Calculated properties

r2SCAN meta-GGA gives Hf2N2O (Cmcm) (on the lattice of Ti2N2O) (remark: doubtful) a calculated band gap of 1.19 eV.
SCAN gives SbBAs<sub>2</sub> (P3m1) (remark: doubtful: it includes the strain energy of another functional's geometry) a formation energy of 0.35 eV/atom.
DFT (PBE) gives Sn<sub>6</sub>TeS<sub>2</sub>Se<sub>3</sub> (Cm) a volume of 30.0 Å³/atom.
SevenNet-l3i5 (machine-learned potential) predicts that Mg<sub>2</sub>SnGeO<sub>6</sub> (R3) has a lowest optical phonon at the zone centre (negative if imaginary) of 193.4 cm⁻¹.
DFT (PBEsol) predicts that scandium orthotantalate (ScTaO<sub>4</sub>) (P-1) has a lattice constant a of 4.975 Å, a lattice constant b of 5.113 Å, a lattice constant c of 5.182 Å, a density of 7.416 g/cm³, a mean distance to the nearest neighbour of 1.983 Å and a shortest distance from Sc to its first shell of neighbours of 2.060 Å.
r2SCAN meta-GGA predicts that Pt3V4O13 (R3m) has a calculated gap between filled and empty bands at the mesh's k-points, which can be wider than the band gap (0 if under 0.1 eV) of 0.00 eV.
DFT (PBE) gives Ta3NbSi4 (Pmmm) a calculated band gap of 0.00 eV.
MEAM (force field) predicts that Fe<sub>3</sub>Co<sub>2</sub>Ni<sub>7</sub> (P-4m2) (under biaxial strain of +2.4% in the (001) plane) has a volume of 11.5 Å³/atom.